DFT results

compound & case & functional & transition-state Bader charge of the reacting Zn atom [e] & transition-state Bader charge of the reacting O atom [e] & transition-state Bader charge of the reacting S atom [e] & transition-state Bader charge of the reacting F atom [e] \\
\hline
ZnO(10-10) (wurtzite, P6_3mc, bare surface) & ligand transfer O* + SOF2 → O-SOF* + F*, which hands F to a top Zn atom (originally bonded to 3 O), periodic surface cell, 1.34 nm² in area & r²SCAN+rVV10 & 1.34 & -1.15 & 2.29 & -0.62 \\